Calculated properties

compound  space group  case  functional  remark  energy relative to the P4/nmm ordering with 17% unlike pairs [meV/atom]
IrCo  P4/mmm  -  PW91  doubtful: it includes the strain energy of another functional's geometry  -22.17
ScLi  P4/nmm  P4/nmm-ordered, unlike-pair fraction 50%  PET-OMat-S (machine-learned potential)  -  99.56